Simulation summary

When monoclinic PdSb<sub>2</sub>S<sub>4</sub> (P2<sub>1</sub>/c, No. 14) is calculated with r2SCAN+rVV10, the layer exfoliation energy is 26.0 meV/Å^2, the E<sub>exfol</sub>/atom is 139 meV atom⁻¹ and the single-layer ionization energy (IE) is 5.85 eV.